Crystal & Space group & Theory & Stiffness coefficient c$_{11}$ [GPa] & Stiffness coefficient c$_{12}$ [GPa] & Stiffness coefficient c$_{13}$ [GPa] & Stiffness coefficient c$_{22}$ [GPa] & Stiffness coefficient c$_{23}$ [GPa] & Stiffness coefficient c$_{33}$ [GPa] \\
\hline
Ca$_{8}$RhAu$_{2}$ & C2/m & r²SCAN & 27.8 & 23.2 & 19.5 & 43.6 & 18.7 & 30.8 \\